Calculations on the band of the antisymmetric Hf-O stretch of OH bonded to Hf (one mode per cell) at the reacting site before the step Hf-O-H* + Hf(NMe2)4 → Hf-O-Hf(NMe2)3* + HNMe2 (earlier: HfCl4 binds at O-H and loses Cl as HCl, then H2O replaces the grafted group's Cl with OH, releasing HCl (three times)) on α-cristobalite SiO2(101) with 4.9 single silanols per nm² (1.6 nm² cell) with rev-vdW-DF2 (remark: not checked against measurements; less sure, as it couples to atoms that were held) yield an IR band intensity per simulation cell (electric field along the surface normal) of 0.4 km/mol.